Computed values

HfRh3B (space group Pm-3m); Meep, on r²SCAN; WGP extinction ratio at 365 nm: 41.6 dB; wire-grid polarizer transmittance at 365 nm: 63 %